Task: estimate the GGA-PBE result for zinc-blende CdTe (space group F-43m) (+3% biaxial strain in the (111) plane, other dimensions held).
Answer: lowest optical-branch frequency at the BZ center (negative for an imaginary mode) 115.2 cm^-1